optB88-vdW on rev-vdW-DF2 geometries run on clean Co(0001) single-crystal surface, ordered monolayer of the thiol C12H26S (R-SH → RS* + ½ H2, R = dodecyl), 4.76 molecules per square nanometre, with 1 in the computational cell (remark: not checked against measurements; uncertain by about 0.2 μB) finished: change in the ferromagnetic slab's spin moment on coating = -0.7 μB per molecule
r2SCAN molecular dynamics run on pristine (10-10) facet of GaN, recoil ejection of Ga from the surface, Ga atom 0.82 Å below the topmost atom, with 4 Ga-N bonds to the surface, recoil along the outward surface normal, 0.99 nm² cell, 0 K (remark: not checked against measurements; from the kinematics of one elastic head-on hit from behind, so not a sputtering threshold) finished: minimum He ion energy to give the threshold recoil = 67.1 eV, minimum Ne ion energy to give the threshold recoil = 19.8 eV, minimum Ar ion energy to give the threshold recoil = 14.9 eV, minimum Kr ion energy to give the threshold recoil = 13.9 eV, minimum Xe ion energy to give the threshold recoil = 15.2 eV, minimum electron energy to give the threshold recoil = 331 keV
HISS + one-dimensional multiphonon theory with HSE06 coupling run on corundum (Al2O3), carbon on the aluminum site (CAl), μ_tot(q = +1) = 0 μB, μ_tot(q = 0) = 1 μB (remark: other routes probably dominate; such values missed their lab check badly, and real capture can be far faster) finished: direct multiphonon capture cross-section at 300 K (electron capture at charge +1) = 1.6e-19 cm²
r2SCAN on HSE06 geometries run on monoclinic HfO2, carbon–lutetium defect pair (CO–LuHf), charge 0, spin 1/2, on the O site with 3 Hf at a mean 2.08 Å, about C1 symmetry, nucleus: O with 1 C at 1.47 Å and 3 Hf at 2.21 to 2.22 Å, 1.47 Å from the atom with the most spin finished: quadrupole coupling eQVzz/h of ¹⁷O = -7.46 MHz, net spin on the atom (in its Voronoi cell) = 0.070 electrons
HSE06 ΔSCF run on SiO2/Si(110), Si atom (bonded to 3 O at 1.62 to 1.64 Å and 1 Si at 2.43 Å; 1.4 Å from the defect's centre; 3.6 Å into the amorphous SiO2 from the interface) at an O vacancy (charge 0; 3.4 Å into the amorphous SiO2 from the interface) in a stack (remark: atoms' shifts narrowly missed their lab check; one small model of the interface; the frozen core made Si's shifts 12% too large in test molecules) finished: core-level Si 2p binding-energy shift (relative to the same atom without the defect) = -0.61 eV
r2SCAN+rVV10 run on amorphous InGaZnO4 with 6.9 OH per nm², band of the O-H stretch of OH bonded to Ga and In (one mode per cell) at the reacting site before the step O-H* + O-AlMe2* → (O)2AlMe* + CH4 (earlier: AlMe3 monomer binds at O-H and loses Me as CH4), 1.2 nm² cell (remark: one small patch, and a learned potential made the glass; noisy force constants) finished: Cartesian force constant between the bond's two atoms (along the bond) = 49.9 eV/Å²
optB86b-vdW on r2SCAN geometries run on cobalt silicide CoSi2 [Fm-3m, cubic], yttrium on the silicon site (YSi) (remark: not checked against measurements) finished: solution energy (against bulk Y and bulk Si) = 1.74 eV
r2SCAN+rVV10 run on Ca-doped antipolar orthorhombic Pbca Hf0.5Zr0.5O2 with 6.25% Ca on the cation sites and 3.12% charge-compensating O vacancies on the O sites, coherent with the (111) plane of the polar phase at 0% biaxial strain, in its own most stable orientation, one SQS supercell (Hf15Zr15Ca2O62) finished: effective coordination number of O = 3.4, mean bond length of O = 2.139 Å
r2SCAN meta-GGA run on (Si2Ga)≡N• dangling bond near the Si3N4/polar Al0.25Ga0.75N interfaces, 1.4 Å into the amorphous Si3N4 from interface 1, the metal face, (0001), of Al0.25Ga0.75N against Si3N4, total charge 0, reaction: N-H + H′2 → N-H′ + HH′ (remark: one path at one site in one model; more than one step, with one saddle converged; not checked against measurements) finished: forward barrier = 1.66 eV, reverse barrier = 1.66 eV
rev-vdW-DF2 run on dissociation of CH3C(CH3)CH3* into CH3C(CH2)CH3* and H* on the Si-terminated (112) surface of tetragonal WSi2 precovered with 14.5 Si/nm², simulation cell of 1.24 nm² in the surface plane (remark: the layer rearranges into a lower form than its reference; the search may have missed a lower arrangement of the layer) finished: C-H distance in the transition state (breaking bond) = 1.85 Å, magnitude of the transition state's imaginary frequency (rigid slab) = 586 cm-1, net Bader charge on the adsorbate in the transition state = -0.70 e, zero-point correction to the forward barrier = -0.17 eV
r2SCAN meta-GGA run on amorphous InGaZnO_x (In/Ga/Zn molar ratio 2/3/1), metal with the most spin at an O vacancy (charge +1) (remark: not checked against measurements; a learned potential made the glass; this method's Ga and In couplings were 30 to 70% too small in two measured radicals; the isotropic part lacks core polarization; such forms are almost never the stable ones; some sites may ionize in a larger cell) finished: isotropic ⁶⁹Ga hyperfine coupling (mean over 18 sites where that is Ga) = 1831 MHz, isotropic ⁶⁹Ga hyperfine coupling (lowest of 18 sites where that is Ga) = 820 MHz
r2SCAN+rVV10 run on β-Si3N4(0001) with 6.0 NH2 and 6.0 NH per nm², reaction N-H* + Al(OiPr)3 → N-Al(OiPr)2* + iPrOH (first ligand exchange), 1.50 nm² cell finished: length of the new Al-N bond in the product = 1.77 Å